DFT results

With r2SCAN, we obtain for the (10-10) facet of AuAg5 (P-62m, hexagonal) (4.3-Å-thick slab) a specific surface energy of 1.05 J m⁻².

With PBEsol, we obtain for the (001) facet of Hf6MnZn5 (Immm, orthorhombic) (13.7-Å-thick slab) a specific surface energy of 1.90 J m⁻².

Calculations on the (101) facet of ordered PbS0.5Se0.5 (P4/nmm, tetragonal) (12.3-Å-thick slab) with HSE03 (remark: doubtful: it includes the strain energy of another functional's geometry) yield a specific surface energy of 0.31 J m⁻².

Calculations on the (010) facet of Pd2PtGe2 (Cmc2_1, orthorhombic) (6.8-Å-thick slab) with vdW-DF-cx (remark: doubtful: it includes the strain energy of another functional's geometry) yield a specific surface energy of 1.23 J m⁻².

With r2SCAN+SOC, we obtain for the (110) facet of AgAlTe2 (silver aluminium telluride) (Pmn2_1, orthorhombic) (7.9-Å-thick slab) (remark: doubtful: it includes the strain energy of another functional's geometry) a specific surface energy of 0.24 J m⁻².

Calculations on the (001) facet of EuPtGe (P2_13, cubic) (9.7-Å-thick slab) with PBEsol (remark: doubtful: the cells may differ in a second way, such as a distortion that only some of them made, so their differences needn't come from the stated change) yield a specific surface energy of 1.23 J m⁻².

With PBEsol, we obtain for the (100) surface of Ti3Al (I4/mmm) (5.9 Å film) a specific surface energy of 2.03 J m⁻².

With PBEsol, we obtain for the (101) facet of Ti4NbGe3 (I4/mcm, tetragonal) (11.3-Å-thick slab) a specific surface energy of 1.99 J m⁻².

Calculations on the (110) facet of ordered AlP0.5As0.5 (I-42d, tetragonal) (3.9-Å-thick slab) with HISS (remark: doubtful: it includes the strain energy of another functional's geometry) yield a specific surface energy of 0.77 J m⁻².

With PET-MAD-S 1.6 (machine-learned potential), we obtain for the (100) facet of BaMg5Ga2 (Immm, orthorhombic) (11.2-Å-thick slab) a specific surface energy of 0.82 J m⁻².

With r2SCAN, we obtain for the (11-20) facet of Au3Ag2In (P-6m2, hexagonal) (7.4-Å-thick slab) a specific surface energy of 0.77 J m⁻².

Calculations on the (010) facet of ordered Cd0.5Hg0.5S (Pmc2_1, orthorhombic) (21.5-Å-thick slab) with r2SCAN yield a specific surface energy of 0.23 J m⁻².

Calculations on the (10-10) surface of Mn2Ga2Sn (P-3m1) (11.3 Å film) with PET-OMat-S (machine-learned potential) yield a specific surface energy of 1.11 J m⁻².

With r2SCAN, we obtain for the (100) facet of VCoNi2Si5 (Imm2, orthorhombic) (5.7-Å-thick slab) a specific surface energy of 1.90 J m⁻².

Calculations on the (001) facet of RbSrCl3 (Pnma, orthorhombic) (7.6-Å-thick slab) with r2SCAN yield a specific surface energy of 0.28 J m⁻².

With PBEsol, we obtain for the (11-20) surface of ZnNbF6 (P312) (7.5 Å film) a specific surface energy of 0.73 J m⁻².

Calculations on the (10-10) facet of Y2IrGa3 (P6_3/mmc, hexagonal) (4.7-Å-thick slab) with MACE-MPA-0 (machine-learned potential) yield a specific surface energy of 1.03 J m⁻².

With HISS, we obtain for the (11-20) facet of Ga2Al2NP3 (R3m, rhombohedral) (7.3-Å-thick slab) (remark: doubtful: it includes the strain energy of another functional's geometry) a specific surface energy of 0.61 J m⁻².

With HSE06, we obtain for the (100) surface of Rh2AgSn2 (P4/mbm) (11.3 Å film) (remark: doubtful: it includes the strain energy of another functional's geometry) a specific surface energy of 1.62 J m⁻².

Calculations on the (110) facet of Ca2HgSn (Fm-3m, cubic) (13.3-Å-thick slab) with SevenNet-l3i5+D3(BJ) (machine-learned potential) yield a specific surface energy of 0.65 J m⁻².

Calculations on the (010) facet of ZnVO3 (Cmcm, orthorhombic) (10.2-Å-thick slab) with PET-OMat-S (machine-learned potential) yield a specific surface energy of 0.68 J m⁻².

With GAM, we obtain for the (110) facet of Hf2AgCu (P4mm, tetragonal) (14.1-Å-thick slab) (remark: doubtful: it includes the strain energy of another functional's geometry) a specific surface energy of 1.95 J m⁻².

Calculations on the (110) surface of Ir3Rh5 (P4/mmm) (7.6 Å film) with optB88-vdW (remark: doubtful: it includes the strain energy of another functional's geometry) yield a specific surface energy of 2.92 J m⁻².

Calculations on the (001) surface of Ba5P4 (Cmce) (4.2 Å film) with HSE06 yield a specific surface energy of 0.48 J m⁻².

With CHGNet 0.3.0 (machine-learned potential), we obtain for the (001) surface of LuVO3 (Pnma) (5.1 Å film) a specific surface energy of 1.00 J m⁻².

With r2SCAN+rVV10, we obtain for the (010) facet of In2MnZr2S6 (C2/m, monoclinic) (5.4-Å-thick slab) (remark: not the ground state; doubtful: it includes the strain energy of another functional's geometry) a specific surface energy of 1.19 J m⁻².

With r2SCAN+SOC, we obtain for the (010) facet of ordered W0.5Mo0.5Ge2 (Cmmm, orthorhombic) (16.4-Å-thick slab) a specific surface energy of 1.59 J m⁻².

With r2SCAN+D3(BJ)-ATM+SOC, we obtain for the (100) facet of stannite CuZn2InS4 (I-42m, tetragonal) (8.1-Å-thick slab) (remark: doubtful: it includes the strain energy of another functional's geometry) a specific surface energy of 1.20 J m⁻².

With HISS, we obtain for the (110) facet of RuPtNiAl3 (P4mm, tetragonal) (8.6-Å-thick slab) (remark: doubtful: it includes the strain energy of another functional's geometry) a specific surface energy of 1.88 J m⁻².

Calculations on the (10-10) facet of ScAu5 (P-62m, hexagonal) (17.3-Å-thick slab) with r2SCAN+SOC (remark: doubtful: it includes the strain energy of another functional's geometry) yield a specific surface energy of 1.08 J m⁻².

Calculations on the (010) facet of ordered InP0.5As0.5 (Pmc2_1, orthorhombic) (21.9-Å-thick slab) with HSE06 yield a specific surface energy of 0.50 J m⁻².

Calculations on the (10-10) facet of V3Mo3Sb2 (R32, rhombohedral) (8.1-Å-thick slab) with r2SCAN yield a specific surface energy of 2.07 J m⁻².